With LDA, we obtain for MoGeSi(110) (I4mm, tetragonal) (9.1 Å thick) a mean nearest-neighbor separation of 2.542 Å, a slab thickness between the outermost nuclei of 7.058 Å and a smallest interatomic separation of 2.491 Å.

With PBE, we obtain for ordered In<sub>0.5</sub>Ga<sub>0.5</sub>N(10-10) (R-3m, rhombohedral) (4.6 Å thick) a mean nearest-neighbor separation of 1.993 Å, a slab thickness between the outermost nuclei of 4.550 Å and a smallest interatomic separation of 1.794 Å.

Calculations on a sheet of Ge<sub>4</sub>H (Br substituted for the outermost H atoms) with PBE yield a mean nearest-neighbor separation of 2.429 Å, a thickness between the outermost atoms of 15.43 Å and a first-neighbor distance from a substitutional site to the film's host atoms of 2.336 Å.

With PBEsol, we obtain for the (110) surface of AlSb (F-43m) (13.1 Å film) a mean nearest-neighbor separation of 2.654 Å, a slab thickness between the outermost nuclei of 11.43 Å and a smallest interatomic separation of 2.638 Å.

Calculations on rock salt lead selenide(110) (13.2 Å thick) with r2SCAN yield a mean nearest-neighbor separation of 2.883 Å, a slab thickness between the outermost nuclei of 10.91 Å and a smallest interatomic separation of 2.865 Å.

With PBE, we obtain for ordered NiGe<sub>0.5</sub>Si<sub>0.5</sub>(100) (Pmn2<sub>1</sub>, orthorhombic) (6.8 Å thick) a mean nearest-neighbor separation of 2.297 Å, a slab thickness between the outermost nuclei of 5.211 Å and a smallest interatomic separation of 2.245 Å.

Calculations on AlNi<sub>2</sub>As(010) (Pmc2<sub>1</sub>, orthorhombic) (16.7 Å thick) with PBEsol yield a mean nearest-neighbor separation of 2.322 Å, a slab thickness between the outermost nuclei of 15.91 Å and a smallest interatomic separation of 2.226 Å.

With rev-vdW-DF2, we obtain for a sheet of NbSeTe (P63mc) (3 layers) a mean nearest-neighbor separation of 2.673 Å, a thickness between the outermost atoms of 16.97 Å and a mean interlayer d-spacing of 6.726 Å.

With LDA, we obtain for iron monoboride(001) (Pnma, orthorhombic) (5.9 Å thick) a mean nearest-neighbor separation of 1.872 Å, a slab thickness between the outermost nuclei of 4.834 Å and a smallest interatomic separation of 1.669 Å.

Calculations on Ca<sub>2</sub>SrF<sub>6</sub>(10-10) (P-3m1, trigonal) (13.6 Å thick) with PBEsol yield a mean nearest-neighbor separation of 2.285 Å, a slab thickness between the outermost nuclei of 12.73 Å and a smallest interatomic separation of 2.081 Å.

With PBEsol, we obtain for GaBaLiP<sub>2</sub>(100) (I-4m2, tetragonal) (6.0 Å thick) a mean nearest-neighbor separation of 2.532 Å, a slab thickness between the outermost nuclei of 4.855 Å and a smallest interatomic separation of 2.300 Å.

Calculations on a sheet of BiNbC2 (R3m) (2 layers) with PBE+D3(BJ) yield a mean nearest-neighbor separation of 2.117 Å, a thickness between the outermost atoms of 10.86 Å and a mean interlayer d-spacing of 7.188 Å.